Task: estimate the PBEsol result for La4Se3S5 (P1).
Answer: formation energy from the elements -1.88 eV/atom